Simulation summary

| Compound | System | Theory | Remark | ¹⁷O A-tensor eigenvalue of smallest magnitude [MHz] | ¹⁷O principal hyperfine coupling constant (middle by magnitude) [MHz] | Oxygen-17 hyperfine interaction tensor eigenvalue farthest from zero [MHz] | A_iso^core(¹⁷O) [MHz] |
|---|---|---|---|---|---|---|---|
| alpha-quartz SiO2 | fluorine-phosphorus pair (F_i–P_Si), charge +1, spin 1/2, about C1 symmetry, nucleus: O with 2 Si at 1.60 to 1.61 Å, 2.58 Å from the atom with the most spin | hybrid DFT (HSE06) | HSE06, which gave the structure, may spread the hole too far | -2.11 | -2.34 | -18.7 | 4.27 |
| baddeleyite-type HfO2 | tin on the hafnium site, charge +1, spin 1/2, about C1 symmetry, nucleus: O with 1 Sn at 2.03 Å and 2 Hf at 2.05 to 2.15 Å, 2.73 Å from the atom with the most spin | hybrid DFT (HSE06) | - | 0.97 | 1.42 | -12.2 | 3.36 |
| α-Al2O3 | aluminum vacancy, charge -1, spin 1, about C1 symmetry, nucleus: O with 3 Al at 1.87 to 1.94 Å, with the most spin, mean of 2 alike | hybrid DFT (HSE06) | - | 35.1 | 35.3 | -149 | 51.4 |